Simulation summary

## Ru3Fe3S8 (space group No. 166)
MACE-MPA-0 (machine-learned potential) results
remark: without LO-TO splitting
top zone-centre optical mode: 328 1/cm